Computed values

Formula  Case  Method  Remark  Reaction barrier with respect to the adsorbed reactant [eV]  Overall barrier height with desorption, max(E$_j$ − E$_i$) for state j after state i [eV]
amorphous SiO2 with 4.1 OH per nm²  etch step (*O)Si(OH)3 + H2O(g) → *OH + Si(OH)4(g) (H2O breaking the last Si-O back bond, with a neighbouring group of the surface as the proton's relay; once the site has reacted with 1 H2O), at a site where one Si atom starts bonded to O at 1.61, O at 1.62, O at 1.63, O at 1.64 Å, 1.45 nm² cell  r2SCAN+rVV10  this method missed its lab check on barriers; a higher saddle may lie on the way; one patch of a glass that a learned potential made; one site of one small amorphous model; the surface is metastable, as it has a lower form  1.38  1.63